1. the gas-phase insertion SiH2Cl2 + SiH2 → SiH2ClSiH2Cl: ωB97X-D3(BJ) Hirshfeld atomic charge of the silicon at the reaction centre in the product 0.25 e